Computed values

When ZnCdGaNO2 (P21) is calculated with PBEsol, the V/N is 13 Å³ per atom.
We ran PBEsol on Ti<sub>2</sub>Nb<sub>3</sub>MoSi<sub>2</sub> (#5) and found that its V/N is 15 Å³ per atom.
We ran SevenNet-0 (machine-learned potential) on ordered AlAs<sub>0.75</sub>P<sub>0.25</sub> (#221) and found that its V/N is 18 Å³ per atom.
We ran MACE-MPA-0+D3(BJ) (machine-learned potential) on SnS<sub>2</sub> (#12) and found that its V/N is 22 Å³ per atom.